Calculated properties

PET-MAD-S 1.6 (machine-learned potential) run on SnSi2 (tin silicide) (space group I-4m2, No. 119), +1.6% (110) biaxial strain finished: mean atomic volume = 25.1 Å3/atom